Simulation summary

transition state of the gas-phase silylation Mo((CH3)3CN)2Cl2 + Si2H6 → Mo((CH3)3CN)2(SiH3)Cl + SiH3Cl, reaction path with spin multiplicity 1; ωB97X-D3(BJ); Mayer BO (N-Si, longer additional reactant–reactant bond) 0.14; Hirshfeld group charge Q of the atoms originating from the first reactant 0.02 e